DFT results

Compound  System  Theory  Remark  Result
Rh(MeCp)(chd) adsorbed on Rh(211) precovered with 7.3 CO per nm²  1.78 nm² cell, chd: 1,3-cyclohexadiene  optB88-vdW//rev-vdW-DF2  the same calculation in rev-vdW-DF2 missed its lab check on clean surfaces  adsorption energy (negative if bound) -2.57 eV
IrCl(CO)3 on Al/Ir-terminated IrAl(110) with 5.9 preadsorbed CH3 per nm²  in-plane cell area 1.02 nm²  optB88-vdW//rev-vdW-DF2  the same calculation in rev-vdW-DF2 missed its lab check on clean surfaces  adsorption energy (negative if bound) -2.49 eV
CH3CH(CH3)OH adsorbed on Ir(111) with a precoverage of 2.9 CH2CHCH2 nm⁻²  in-plane cell area 1.03 nm²  rev-vdW-DF2  this method missed its lab check on clean surfaces; the layer rearranges into a higher form than its reference, and a lower one may exist  adsorption energy (negative if bound) -0.59 eV; change in adsorption energy from the clean surface (positive if weaker) 0.27 eV
Pt(MeCp)Me3 adsorbed on bare Ru(0001)  coverage 0.99 per nm², intact  r2SCAN+rVV10  this method missed its lab check; partly dissociated, with a bond stretched by over 18%; at best metastable, as a reacted form is lower in r2SCAN+rVV10  adsorption energy (negative if bound) -2.68 eV
GaMe3 adsorbed on α-cristobalite SiO2(101) with 4.9 OCH3 per nm²  coverage 0.61 per nm², intact  r2SCAN+rVV10  not checked against measurements; at best metastable, as a reacted form is lower in r2SCAN+rVV10  adsorption energy (negative if bound) -0.74 eV
HNMe2 adsorbed on bare diamond(100), with symmetric dimers (2×1)  coverage 0.99 per nm², intact  rev-vdW-DF2//r2SCAN+rVV10  the same calculation in r2SCAN+rVV10 missed its lab check; electrons probably enter the slab's conduction band, so it's sensitive to the cell and method  adsorption energy (negative if bound) -0.95 eV
atomic Cl adsorbate on the Al termination of Al3Ta(110) after preadsorption of I to an areal density of 4.3 atoms/nm²  in-plane cell area 1.4 nm²  optB88-vdW//rev-vdW-DF2  the same calculation in rev-vdW-DF2 missed its lab check on clean surfaces  adsorption energy (negative if bound) -3.21 eV; change in adsorption energy from the clean surface (positive if weaker) 0.68 eV
GaMe3 adsorbed on Si(100)-(2×1), with one Br on each dimer atom  non-dissociative adsorption, θ = 0.85 nm⁻²  RPBE-D3//r2SCAN+rVV10  not checked against measurements; at best metastable, as a reacted form is lower in r2SCAN+rVV10  adsorption energy (negative if bound) -0.37 eV
HCOOH adsorbed on hydroxylated β-Ga2O3(010), with 5.8 terminal OH and 5.8 bridging OH per nm²  coverage 0.73 per nm², intact  rev-vdW-DF2//r2SCAN+rVV10  not checked against measurements; partly dissociated, with a bond stretched by over 18%; at best metastable, as a reacted form is lower in r2SCAN+rVV10  adsorption energy (negative if bound) -1.09 eV
SiMe2(NMe2)2 adsorbed on hydroxylated bixbyite In2O3(111), with 3.4 bridging OH per nm²  non-dissociative adsorption, θ = 0.56 nm⁻²  r2SCAN+rVV10  not checked against measurements  adsorption energy (negative if bound) -1.13 eV
NH2 on clean Nb(110)  non-dissociative adsorption, θ = 0.81 nm⁻²  RPBE  the same calculation in r2SCAN+rVV10 missed its lab check  adsorption energy (negative if bound) -3.30 eV
MoF5 adsorbed on Mo(110) with a precoverage of 10.7 NH nm⁻²  in-plane cell area 1.12 nm²  optB88-vdW//rev-vdW-DF2  the same calculation in rev-vdW-DF2 missed its lab check on clean surfaces; the layer rearranges into a higher form than its reference, and a lower one may exist; an adsorbed state may be short-lived; it may split as it lands  adsorption energy (negative if bound) -2.66 eV; change in adsorption energy from the clean surface (positive if weaker) 1.42 eV
CH3I* on NiSi(010) (Ni/Si termination, cell with b < a < c)  -  r2SCAN+rVV10//rev-vdW-DF2  the same calculation in rev-vdW-DF2 missed its lab check  adsorption energy (negative if bound) -0.73 eV; formation energy (against CH4(g), HI(g) and H2(g)) 0.00 eV
Ti(CH3)Cl3 on the Al-terminated (110) surface of γ-TiAl bearing 8.8 H atoms per nm²  in-plane cell area 1.37 nm²  optB88-vdW//rev-vdW-DF2  the same calculation in rev-vdW-DF2 missed its lab check on clean surfaces  adsorption energy (negative if bound) -2.55 eV; change in adsorption energy from the clean surface (positive if weaker) -0.16 eV
aniline adsorbed on GaN(0001), with three F for every four top Ga atoms  coverage 0.95 per nm², intact  r2SCAN+rVV10  not checked against measurements; the slab has an unscreened polarization field; a bond of the surface opens  adsorption energy (negative if bound) -3.25 eV
SiH2Cl2 on the (0001) face of β-Si3N4 with surface densities of 6.0 nm⁻² Cl and 6.0 nm⁻² NH  non-dissociative adsorption, θ = 0.67 nm⁻²  HSE06-D3//r2SCAN+rVV10  not checked against measurements  adsorption energy (negative if bound) -0.31 eV
Co(CO)3(NO)/monoclinic HfO2(-111) adsorption system, bare surface  non-dissociative adsorption, θ = 0.76 nm⁻²  ωB97M-V//r2SCAN+rVV10  not checked against measurements  adsorption energy (negative if bound) -1.50 eV
atomic Cl adsorbed on Si-terminated Mo3Si(110) precovered with 3.7 N(CH3)2 per nm²  1.35 nm² cell  r2SCAN+rVV10//rev-vdW-DF2  the same calculation in rev-vdW-DF2 missed its lab check on clean surfaces; the layer rearranges into a higher form than its reference, and a lower one may exist; the search may have missed a lower arrangement of the layer  adsorption energy (negative if bound) -3.42 eV; change in adsorption energy from the clean surface (positive if weaker) -0.07 eV
CH3CH(CH3)CH3 adsorbed on Al-terminated D023-ZrAl3(110)  -  r2SCAN+rVV10//rev-vdW-DF2  the same calculation in rev-vdW-DF2 missed its lab check  adsorption energy (negative if bound) -0.34 eV; formation energy (against CH4(g) and H2(g)) 1.81 eV
AlH(CH3)2 adsorbed on Al-terminated RuAl(100) precovered with 1.9 tmm per nm²  1.07 nm² cell, tmm: trimethylenemethane  r2SCAN+rVV10//rev-vdW-DF2  the same calculation in rev-vdW-DF2 missed its lab check on clean surfaces  adsorption energy (negative if bound) -2.26 eV; change in adsorption energy from the clean surface (positive if weaker) -0.02 eV
Al(CH3CH(CH2)CH3)3 adsorbed on Al/Sc-terminated Al3Sc(111) precovered with 5.4 I per nm²  2.03 nm² cell  RPBE//rev-vdW-DF2  the same calculation in rev-vdW-DF2 missed its lab check on clean surfaces  adsorption energy (negative if bound) 0.70 eV
RuCp2 adsorbed on fluorinated anatase TiO2(001), with 4.7 terminal F per nm²  non-dissociative adsorption, θ = 0.78 nm⁻²  ωB97M-V//r2SCAN+rVV10  not checked against measurements; the real surface's reconstruction is left out  adsorption energy (negative if bound) -0.76 eV
atomic N adsorbed on AlN(10-10), with one F on each top Al and one H on each top N  at an adsorbate coverage of 1.08 per square nanometre  r2SCAN+rVV10  not checked against measurements; a bond of the surface opens  adsorption energy (negative if bound) -1.86 eV; adsorption energy (against half a free N2 molecule) 2.94 eV
SiH2I2 on the Si-terminated PtSi(011) surface (axes b < a < c) with a precoverage of 10.1 F per nm²  in-plane cell area 1.58 nm²  RPBE//rev-vdW-DF2  the same calculation in rev-vdW-DF2 missed its lab check on clean surfaces; the surface itself rearranges; the layer rearranges into a lower form than its reference; an adsorbed state may be short-lived; it may split as it lands; the layer has a lower arrangement that the search missed; may include a further rebuilding of the surface  adsorption energy (negative if bound) 0.25 eV